First-principles data

* Mg3CdPo4 (P-43m): r2SCAN+rVV10 magnetic moment 0.0 μB per atom
* Ba2 Hg6 O24 Ti7 Zr1 (R3, No. 146): r2SCANh magnetic moment 0.0 μB per atom
* RuOsB2 (P-6m2): r2SCAN magnetic moment 0.0 μB per atom
* NaN3 (R-3m): r2SCAN magnetic moment 0.0 μB per atom
* Ba4 La1 O4 (I4/m, No. 87): r2SCAN magnetic moment 0.0 μB per atom
* Zr2B2Bi (R-3m): rev-vdW-DF2 magnetic moment 0.0 μB per atom
* LiFe2Rh3O8 (R-3m): r2SCAN+U magnetic moment 0.0 μB per atom
* Cu1 Hf3 Na1 Pt3 Sb2 Sn2 (R3m, No. 160): r2SCAN magnetic moment 0.0 μB per atom
* calcium metagermanate (I41/a, No. 88): HSE06 magnetic moment 0.0 μB per atom
* Nb2 O6 V1 (P42/mnm, No. 136): r2SCAN magnetic moment 0.0 μB per atom
* B1 Hf1 In1 Ir6 (P4/mmm, No. 123): r2SCAN magnetic moment 0.0 μB per atom
* Al3 Be1 Ni1 (Cmcm, No. 63): r2SCAN magnetic moment 0.0 μB per atom
* NiAs-type magnesium telluride (P63/mmc, No. 194): PBEsol magnetic moment 0.0 μB per atom
* Ru2ZrSn (Fm-3m): r2SCAN+rVV10 magnetic moment 0.0 μB per atom
* O12 Rb2 Sb2 U1 W1 (Pmc21, No. 26): r2SCAN magnetic moment 0.0 μB per atom
* bismuth trifluoride (R-3c, No. 167): r2SCAN magnetic moment 0.0 μB per atom
* Y2WMoB8 (Pmc21): r2SCAN magnetic moment 0.0 μB per atom
* Ga3Si6P3N16 (P1): r2SCAN magnetic moment 0.0 μB per atom
* Ga1 In1 Ni2 (P63/mmc, No. 194): r2SCAN magnetic moment 0.0 μB per atom
* C5A3 (pentacalcium trialuminate): r2SCAN magnetic moment 0.0 μB per atom
* tellurium dioxide (Ima2, No. 46): HSE06 magnetic moment 0.0 μB per atom
* Al3 Cr1 Mg2 S8 (R-3m, No. 166): r2SCAN (remark: the magnetic order is undecided) magnetic moment 0.2 μB per atom
* Ca2Pr4Zn3 (I4/mmm): r2SCAN (remark: 4f moments left out; the magnetic order is undecided) magnetic moment 0.0 μB per atom
* N4 Tb5 Y1 (Cm, No. 8): r2SCAN (remark: 4f moments left out) magnetic moment 0.0 μB per atom
* zinc tellurite (Pnma, No. 62): r2SCAN magnetic moment 0.0 μB per atom
* C2 Mo2 Ti1 (P-3m1, No. 164): PBEsol magnetic moment 0.0 μB per atom
* Al1 As1 Se3 (Cmc21, No. 36): optB88-vdW magnetic moment 0.0 μB per atom
* As1 Ir1 Li2 (F-43m, No. 216): r2SCAN magnetic moment 0.0 μB per atom
* Ag2TiO3 (P63cm): r2SCAN+U magnetic moment 0.0 μB per atom
* stishovite (silica) (P42/mnm, No. 136): HSE06 magnetic moment 0.0 μB per atom
* La3V2O8(AsO4) (C2/c): r2SCAN magnetic moment 0.0 μB per atom
* Fe1 Gd1 Ni4 (Pmma, No. 51): r2SCAN magnetic moment 0.5 μB per atom; vs experimental value: Fe1 Gd1 Ni4 (P6/mmm): saturation moment per atom = 0.542 μB